La2CoZn16 in R3m was studied in DFT-r2SCAN, where its ΔHf equals -0.3 eV atom⁻¹.

Hf8MnPt2 in C2/m, monoclinic was studied in DFT-r2SCAN, where its ΔHf equals -0.4 eV atom⁻¹.

Within DFT-r2SCAN, MgTi2C in P6_3/mmc, hexagonal is found to have a ΔHf of -0.5 eV atom⁻¹.

Within DFT-r2SCAN, LaPd7O12 in Im-3, cubic is found to have a ΔHf of -0.9 eV atom⁻¹.

Within r2SCAN+rVV10, RbAg3Te2 in C2/m, monoclinic is found to have a ΔHf of -0.5 eV atom⁻¹.

Ta6PtSn in Pm-3, cubic was studied in DFT-r2SCAN, where its ΔHf equals -0.2 eV atom⁻¹.

CaMg2Pd3 in P4/mmm, tetragonal was studied in DFT-r2SCAN, where its ΔHf equals -0.7 eV atom⁻¹.

CdGaAlSe3S in P1, triclinic was studied in r2SCAN+rVV10, where its ΔHf equals -0.9 eV atom⁻¹.

BaSrMgAs2 in Cmc2_1, orthorhombic was studied in r2SCAN+rVV10, where its ΔHf equals -1.3 eV atom⁻¹.

TlLaSeS in R3m, rhombohedral was studied in r2SCAN+rVV10, where its ΔHf equals -1.7 eV atom⁻¹.

Within DFT-r2SCAN, Ni9GaSn2 in P4/mmm, tetragonal is found to have a ΔHf of -0.2 eV atom⁻¹.

Within r2SCAN+rVV10, Rb8Rh3O8 in C2/m, monoclinic is found to have a ΔHf of -1.2 eV atom⁻¹.

La2Se3 in Pnma, orthorhombic was studied in r2SCAN+rVV10, where its ΔHf equals -2.4 eV atom⁻¹. Measurements on La2Se3 (I-43d) find a formation enthalpy of -933.5 kJ/mol.

Within DFT-r2SCAN, YCd3 in Fm-3m, cubic is found to have a ΔHf of -0.3 eV atom⁻¹.

Within DFT-r2SCAN, Ca2RuSbO6 in P2_1/c, monoclinic is found to have a ΔHf of -2.2 eV atom⁻¹.

Within DFT-r2SCAN, V2RuIr5 in Amm2, orthorhombic is found to have a ΔHf of -0.5 eV atom⁻¹.

Ta4MoS8 in P6_3/mmc, hexagonal was studied in DFT-r2SCAN, where its ΔHf equals -1.2 eV atom⁻¹.

Within DFT-r2SCAN, CrFe2Pt in P4/mmm is found to have a ΔHf of -0.2 eV atom⁻¹.

Within DFT-r2SCAN, Ba2MgAu2 in Ibam, orthorhombic is found to have a ΔHf of -0.6 eV atom⁻¹.

Within r2SCAN+U, K6PuO6 in R-3, rhombohedral is found to have a ΔHf of -2.0 eV atom⁻¹.

K3Al2H9 in P6_3/mmc, hexagonal was studied in DFT-r2SCAN, where its ΔHf equals -0.3 eV atom⁻¹.

Y6ZnGa2 in Immm was studied in DFT-r2SCAN, where its ΔHf equals -0.4 eV atom⁻¹.

Within DFT-r2SCAN, CaAu2GaAl in P4/nmm is found to have a ΔHf of -0.6 eV atom⁻¹.

Within DFT-r2SCAN, Rb8Au5Cl in I-4, tetragonal is found to have a ΔHf of -0.5 eV atom⁻¹.

Dy2OSeF2 in P63/m was studied in DFT-r2SCAN, where its ΔHf equals -3.8 eV atom⁻¹.

Pt3Au2Ga2 in R-3m, rhombohedral was studied in DFT-r2SCAN, where its ΔHf equals -0.3 eV atom⁻¹.

ZrCuIn in P-62m, hexagonal was studied in DFT-r2SCAN, where its ΔHf equals -0.3 eV atom⁻¹.

La5Ga2Sb in I4/mcm was studied in DFT-r2SCAN, where its ΔHf equals -0.8 eV atom⁻¹.

Within DFT-r2SCAN, Sc3ZrCo2 in Pmc2_1, orthorhombic is found to have a ΔHf of -0.1 eV atom⁻¹.

MnPdZn2 in Fm-3m was studied in DFT-r2SCAN, where its ΔHf equals -0.4 eV atom⁻¹.

La2Pt6SiSb in Pmmn, orthorhombic was studied in DFT-r2SCAN, where its ΔHf equals -1.0 eV atom⁻¹.

Within r2SCAN+rVV10, Rb2UNpSe6 in Fm-3m, cubic is found to have a ΔHf of -1.4 eV atom⁻¹.